First-principles data

Task: estimate the optB88-vdW on rev-vdW-DF2 geometries result for an ordered monolayer of the alcohol C18H38O (R-OH → RO* + H*, R = octadecyl, H* on a surface anion) on clean alpha-Al2O3 (1-102) (remark: not checked against measurements; a small difference, which magnifies errors).
Answer: incremental reaction energy per added molecule (2.74 → 4.11 nm⁻², negative if exothermic) -4.3 eV